DFT results

Compound	Space group	System	Theory	Remark	Result
Cu3Ni2Pd4	I4/mmm, No. 139	-	r2SCAN	the magnetic order is undecided	net magnetization 0.22 Bohr magnetons per atom
CaNiN2	Ibam	-	r2SCAN	the magnetic order is undecided	maximum magnetic moment on an individual atom 0.06 μB; magnetization 0.00 T; Fermi-level spin polarization magnitude 33 %; energy by which FM order is favored over the best competing order 0.0 meV per magnetic atom
silicon diphosphate (SiP2O7)	R-3, No. 148	-	diffusion Monte Carlo on cohesion (with LDA's fixed nodes)	-	diffusion Monte Carlo cohesive energy 5.62 eV/atom
O7Ta2Ti	Pnna, No. 52	-	r²SCAN+rVV10	-	V/N 11.4 Å3/atom
La3YO6	R-3	-	HSE06	-	calculated VBM–CBM gap 5.38 eV
La2Be2GeSi	P63mc	-	r2SCAN	-	ρ_calc 5.31 g/cm³; energy above the convex hull of competing phases 5 meV atom⁻¹; cohesive energy Ec 4.66 eV/atom; DOS at EF 0.39 per eV per atom
C3SbY2	C2/m, No. 12	no spin	r²SCAN+rVV10	-	ρ_calc 5.12 g/cm³; cohesive energy Ec 6.34 eV/atom; DOS at EF 0.259 per eV per atom
CuF7Ni	C2/c, No. 15	-	r2SCAN	-	rigidity modulus 31 GPa; Young's modulus (Y) 74 GPa
BaInN5Nb2	Pnma, No. 62	-	r2SCAN	-	formation energy from the elements -0.94 eV/atom
Fe6VW	P-6m2, No. 187	(21-30) surface plane	r2SCAN	-	surface energy σ 2.43 J/m²
In2CrO3	C2/m	-	r²SCAN+U	-	ρ_calc 4.67 g/cm³; energy above the convex hull of competing phases 249 meV atom⁻¹
BaSb12V4	Im-3, No. 204	j: 0.45, double counting: fixed, kelvin: 600	PBEsol+DMFT at 600 K with J = 0.45 eV and a fixed double counting	-	magnetic-ion share of the DMFT DOS at the gap edge where that share is smaller (0 if gapless or if a wide band sets the gap) 0.00 %
Li4MnO7Si2	Cc, No. 9	-	HSE06	-	net magnetization 0.36 Bohr magnetons per atom
V2BeP	P21/m	(100) surface	r2SCAN	-	E_vac − EF 4.58 eV
HfLaO5Sc	P21, No. 4	-	r2SCAN	-	V/N 13.8 Å3/atom
AsHfMg2	Pm, No. 6	-	r²SCAN+rVV10	-	ρ_calc 5.95 g/cm³; energy above the convex hull of competing phases 69 meV atom⁻¹; cohesive energy Ec 3.87 eV/atom; DOS at EF 0.36 per eV per atom
cesium strontium bromide (CsSrBr3)	Pnma, No. 62	(101) surface plane	r2SCAN	-	surface energy σ 0.20 J/m²
Fe2MnNi3O8	Imma, No. 74	(110) surface plane	r2SCAN	-	surface energy σ 1.57 J/m²
BiLiO2	P4mm, No. 99	-	r²SCAN+rVV10	-	net magnetization 0.00 Bohr magnetons per atom
Cu3O4Ru	P-1, No. 2	-	r²SCANh	-	V/N 11.8 Å3/atom
AsMnNi	P63mc, No. 186	-	r2SCAN	-	compression modulus 120 GPa
B3Co4Fe3	P63mc, No. 186	(10-11) surface plane	r2SCAN	-	surface energy σ 2.56 J/m²
AlBaO4Rh	P21/m, No. 11	-	r2SCAN	-	ρ_calc 5.89 g/cm³; energy above the convex hull of competing phases 56 meV atom⁻¹; cohesive energy Ec 5.60 eV/atom
Na2AlIO6	R3	-	r²SCAN+rVV10	-	V/N 11.6 Å3/atom
MnNb3P4	P-6m2, No. 187	-	r²SCAN+rVV10	-	V/N 15.4 Å3/atom
Cs3Cu2Br9	R-3c	-	HSE06	-	calculated VBM–CBM gap 1.19 eV
GeSn	P21/m, No. 11	(20-1) surface plane	r2SCAN	-	E_vac − EF 4.52 eV
CMg2N2O	P-4m2, No. 115	-	r²SCAN+rVV10	-	V/N 12.9 Å3/atom
CaH6Y2	Immm, No. 71	-	r²SCANh	-	net magnetization 0.00 Bohr magnetons per atom
CNb6	P21/m, No. 11	-	r2SCAN	-	ρ_calc 8.28 g/cm³; energy above the convex hull of competing phases 29 meV atom⁻¹; cohesive energy Ec 6.82 eV/atom; DOS at EF 0.90 per eV per atom
RhS4V	P-1, No. 2	-	r²SCAN+rVV10	-	formation energy from the elements -0.74 eV/atom
CuMoN4Zr2	P-6m2, No. 187	-	r2SCAN	-	formation energy from the elements -0.98 eV/atom